- hexagonal HfO (P-62m), -2% uniaxial strain parallel to [11-20]: MACE-MPA-0 (machine-learned potential) E_strained − E_unstrained 1.315 meV atom⁻¹, uniaxial stress (+ tensile, − compressive) -1.618 GPa
- 3R-WS2 (R3m), +1.5% uniaxial strain along [1-100], other dimensions held: rev-vdW-DF2 E_strained − E_unstrained 2.647 meV atom⁻¹, uniaxial stress (+ tensile, − compressive) 3.478 GPa